Ba$_{3}$Ga$_{3}$Si in Imm2, #44 by r2SCAN => compression modulus 30 GPa
Sr$_{2}$Au$_{2}$In in P4/mbm, #127 by r2SCAN => ω$_{p}$ 4.40 eV, root mean square (RMS) electron velocity on the Fermi surface 5.60 ×10⁵ m/s, ρ$_{0λ}$ product 16.2 ×10⁻¹⁶ Ω m², lowest free-carrier plasma energy 4.14 eV, largest principal plasma frequency 4.53 eV, product of bulk resistivity and mean free path (ρ$_{0λ}$) along the optimal axis 15.4 ×10⁻¹⁶ Ω m²
N$_{2}$H$_{3}$I$_{3}$ in P2$_{1}$/m, #11 by r2SCAN+rVV10 shifted to the HSE06 gap => zero-frequency electronic refractive index 2.43, electronic part of the relative permittivity (ε$_{el}$) 5.89, refractive index at 589 nm 2.84, static electronic birefringence 0.233, 589 nm birefringence 0.445, direct absorption onset at α = 1 μm⁻¹ 1.74 eV
Cs$_{3}$PrTb$_{2}$S$_{6}$ in C2/m, #12 by r2SCAN+rVV10 => average Bader volume of Cs 35.7 Å³, average Bader volume of Pr 20.0 Å³, average Bader volume of Tb 16.5 Å³, average Bader volume of S 32.7 Å³
KBaBiPoO6 in P21/m by r2SCAN => 6p orbital population per Bi atom (occupied states) 1.2, band center ε_6p − E$_{F}$ of occupied Bi states -4.73 eV, 6p orbital population per Po atom (occupied states) 1.4, band center ε_6p − E$_{F}$ of occupied Po states -5.42 eV, 2p orbital population per O atom (occupied states) 5.1, band center ε_2p − E$_{F}$ of occupied O states -2.73 eV
EuMg$_{2}$Sb$_{2}$ in P$\bar{3}$m1, #164 by r2SCAN+rVV10 => ΔE to next VB (same spin) 0.00 eV
Rb3Re2O8 in R-3m by r2SCAN => N(E$_{F}$) with SOC 0.55 per eV per atom
SrMg$_{11}$ in I4$_{1}$/amd, #141 by r2SCAN => computed VBM–CBM gap 0.00 eV
magnesium ditelluride in Pnnm, #58 by HSE06 => computed direct gap E$_{g}$^dir 1.42 eV, computed E$_{g}$^SOC 1.39 eV, computed minimum direct band gap with spin-orbit coupling 1.41 eV
HgMn(SCN)$_{4}$ in I$\bar{4}$, #82 by r2SCAN shifted to the HSE06 gap => n(E ⊥ c) at 589 nm 2.15, RI at 589 nm (along c) 1.88
PtCu$_{2}$ in C2/m, #12 by r2SCAN => ω$_{p}$ 5.77 eV, root mean square (RMS) electron velocity on the Fermi surface 6.29 ×10⁵ m/s, ρ$_{0λ}$ product 10.1 ×10⁻¹⁶ Ω m², lowest free-carrier plasma energy 5.44 eV, largest principal plasma frequency 6.09 eV, product of bulk resistivity and mean free path (ρ$_{0λ}$) along the optimal axis 9.04 ×10⁻¹⁶ Ω m²
orthoferrite EuFeO$_{3}$ by r2SCAN+U => average Bader volume of Eu 14.6 Å³, average Bader volume of Fe 7.3 Å³, average Bader volume of O 12.1 Å³